Measurements on Au (Fm-3m) find a Poisson's ratio of 0.44 (293 K), a longitudinal speed of sound of 3240 m/s (293 K, hard drawn), a transverse speed of sound of 1200 m/s (293 K, hard-drawn) and a Debye temperature of 170 K (fcc).
Q: What does DFT (PBE) give for fcc Au?
A: The Poisson's ratio (Hill) is 0.433, the aggregate compressional wave velocity V_P is 3.073 km/s, the S-wave velocity of the polycrystalline material is 1.058 km/s and the θ_D from elastic constants is 137.0 K.

Q: What does MACE-MPA-0 (machine-learned potential) give for cubic Zn2HfO4 (Fd-3m)?
A: The Poisson's ratio (Hill) is 0.354, the aggregate compressional wave velocity V_P is 5.238 km/s, the S-wave velocity of the polycrystalline material is 2.491 km/s and the θ_D from elastic constants is 363.8 K.

Task: estimate the DFT (PBEsol) result for cubic Y3Th (Pm-3m) (remark: doubtful).
Answer: Poisson's ratio (Hill) 0.260, S-wave velocity of the polycrystalline material 1.951 km/s and θ_D from elastic constants 206.5 K

Measurements on GaP (F-43m) find a Poisson's ratio of 0.31 (single crystal), a longitudinal speed of sound of 6.32 km/s (298 K), a transverse speed of sound of 3.75 km/s and a Debye temperature of 456 K (zincblende).
Task: estimate the GFN1-xTB (tight binding) result for zinc-blende GaP (F-43m).
Answer: Poisson's ratio (Hill) 0.288, aggregate compressional wave velocity V_P 5.567 km/s, S-wave velocity of the polycrystalline material 3.035 km/s and θ_D from elastic constants 356.7 K

When CdSe (P63mc) is measured, the Poisson's ratio is 0.37, the longitudinal speed of sound is 3.86 km/s (single crystal, 300 K, piezoelectrically active mode), the transverse speed of sound is 1.54 km/s (single crystal, 300 K, piezoelectrically active shear mode) and the Debye temperature is 181 K.
Task: estimate the optB88-vdW result for zinc-blende CdSe (F-43m).
Answer: Poisson's ratio (Hill) 0.370, aggregate compressional wave velocity V_P 3.478 km/s, S-wave velocity of the polycrystalline material 1.578 km/s and θ_D from elastic constants 170.5 K

Task: estimate the DFT (PBEsol) result for tetragonal NaLiSrGeS4 (I-4) (remark: doubtful).
Answer: Poisson's ratio (Hill) 0.315, S-wave velocity of the polycrystalline material 2.348 km/s and θ_D from elastic constants 280.6 K

Q: What does WC give for KLaTi2O6 (Fm-3m)?
A: The Poisson's ratio (Hill) is 0.251, the aggregate compressional wave velocity V_P is 8.223 km/s, the S-wave velocity of the polycrystalline material is 4.740 km/s and the θ_D from elastic constants is 689.5 K.

Experimentally, HfN (Fm-3m) has a Poisson's ratio of 0.25 (cubic) and a Debye temperature of 421 K (calorimetric).
Q: What does DFT (PBEsol) give for rock-salt HfN (Fm-3m)?
A: The Poisson's ratio (Hill) is 0.253, the aggregate compressional wave velocity V_P is 6.098 km/s, the S-wave velocity of the polycrystalline material is 3.506 km/s and the θ_D from elastic constants is 516.4 K.

Experiment gives TiN (Fm-3m) a Poisson's ratio of 0.19 (cubic), a longitudinal speed of sound of 9.4 km/s (Brillouin scattering), a transverse speed of sound of 5.72 km/s (Brillouin scattering) and a Debye temperature of 650 K.
Q: What does DFT (PBEsol) give for rock-salt TiN (Fm-3m)?
A: The Poisson's ratio (Hill) is 0.221, the aggregate compressional wave velocity V_P is 10.28 km/s, the S-wave velocity of the polycrystalline material is 6.152 km/s and the θ_D from elastic constants is 961.1 K.

Q: What does MACE-MPA-0 (machine-learned potential) give for cubic Sr2PbHfO6 (Fm-3m)?
A: The Poisson's ratio (Hill) is 0.279, the aggregate compressional wave velocity V_P is 5.754 km/s, the S-wave velocity of the polycrystalline material is 3.187 km/s and the θ_D from elastic constants is 429.9 K.

Q: What does MACE-MPA-0 (machine-learned potential) give for KInGa2 (Fm-3m)?
A: The Poisson's ratio (Hill) is 0.398, the aggregate compressional wave velocity V_P is 2.570 km/s, the S-wave velocity of the polycrystalline material is 1.059 km/s and the θ_D from elastic constants is 121.8 K.

Q: What does DFT (PBE) give for cubic CuAu7 (Fm-3m)?
A: The Poisson's ratio (Hill) is 0.413.